With r2SCAN+rVV10, we obtain for AlN (0001) slab carrying 0.75 F per top Al plus 2.0 adsorbed HF per nm² (1.00 nm² cell) (remark: a rebuilt layer, which a real surface needn't reach; from a provisional projection; the polar slab has an unscreened field) a mean pre-modification ICOHP of the unbroken back bonds to Al for a lifted surface N atom that binds 2 added H of -5.59 eV and a bond-averaged ICOHP after modification between a lifted surface N bound to 2 added H and the Al neighbours to which it is still back-bonded of -5.06 eV.